DFT-HSE06 predicts that NaReO4 (#63) has a calculated minimum direct band gap of 5.91 eV. DFT-HSE06 predicts that cristobalite-type GeO2 (#92) has a calculated minimum direct band gap of 5.45 eV. As measured, GeO2 (rutile, P42/mnm) has a band gap of 4.68 eV. DFT-HSE06 predicts that LiCuAl2Se4 (#82) has a calculated minimum direct band gap of 3.05 eV. DFT-HSE06 predicts that 1T-PtS2 (#164) has a calculated minimum direct band gap of 1.68 eV. DFT-HSE06 gives Y2CdO2Br4 (#11) a calculated minimum direct band gap of 4.26 eV. DFT-HSE06 predicts that Li3TlHg2Te4 (#119) has a calculated minimum direct band gap of 1.61 eV. DFT-HSE06 gives LiAgO2 (#12) a calculated minimum direct band gap of 2.50 eV. DFT-HSE06 predicts that Tl2HgO2 (#64) has a calculated minimum direct band gap of 1.87 eV. DFT-PBE predicts that CoTe6Br3 (#167) has a calculated minimum direct band gap of 1.13 eV. DFT-HSE06 gives K5NaP2 (P-6m2) a calculated minimum direct band gap of 0.93 eV. DFT-HSE06 predicts that NaPO3NH3 (#173) has a calculated minimum direct band gap of 7.06 eV. r2SCAN+U gives Na3Fe7O12 (#12) a calculated minimum direct band gap of 1.88 eV.